Computed values

1. (0001) face of ruthenium with 25% of its hcp hollows filled by oxygen in a 2×2 superstructure, surface Ru atom (bonded to H, O and 9 Ru, and to Si of the adsorbate; 1.0 Å below the adsorbate-free surface's top heavy atom) beside intact adsorbed SiH2(NEt2)2, areal coverage of 0.57 per square nanometer: r2SCAN ΔSCF on r2SCAN+rVV10 geometries (remark: its lab check passed, but had no case like this; partly dissociated, with a bond stretched by over 18%; at best metastable, as a reacted form is lower; a bond of the surface opens) BE(Ru 3d5/2) relative to the Fermi edge with single-line experimental calibration 280.18 eV, Ru 3d5/2 chemical shift referenced to the substrate's own Ru 3d5/2 line 0.18 eV, Ru 3d5/2 CLS in the initial-state approximation, relative to the substrate peak 0.11 eV, final-state contribution to the Ru 3d5/2 core-level shift relative to the substrate peak 0.07 eV